formula; space group; theory; result
MnIn3P3Se; R3m, rhombohedral; r2SCAN; "site magnetic moment (max.) 4.18 Bohr magnetons; magnetic polarization J 0.00 T; energy by which FM order is favored over the best competing order -54 meV per magnetic atom"
Nd3Zn3Ge4; I-43d, cubic; r2SCAN+rVV10; atomic volume 21 Å³/atom